Simulation summary

BaRhAs (P213) by r2SCAN+rVV10 -> reflectance (450 nm) 49 %, reflectance (550 nm) 49 %, reflectance (633 nm) 49 %, reflectance (650 nm) 48 %